Computed values

Q: What does transition-state theory on r2SCAN+rVV10 (no better than guessing on published processes) give for the initial uptake of tetrakis(dimethylamido)hafnium with no inhibitor on W(110) (clean) vs. a-TiO<sub>2</sub> (4.1 OH nm⁻²) (precursor gas at 10 Pa) (remark: this method missed its lab check on sticking probabilities; first steps on ideal surfaces, not a film's selectivity; one patch of a glass that a learned potential made; this approach missed its lab check on selectivity; uptake on W(110) may be too high)?
A: The lg of the substrate-to-substrate uptake rate ratio, W(110) divided by TiO<sub>2</sub>, T = 150 °C is 0.0, the lg of the substrate-to-substrate uptake rate ratio, W(110) divided by TiO<sub>2</sub>, T = 250 °C is 0.0 and the lg of the substrate-to-substrate uptake rate ratio, W(110) divided by TiO<sub>2</sub>, T = 350 °C is 0.0.